DFT results

Sc3HgGa2 [P4/mmm] was studied in r²SCAN, where its V/N equals 19.6 Å³/atom.
Within PBEsol, Sr2CaSe3 [P-3m1] is found to have an E_f of -2.05 eV/atom.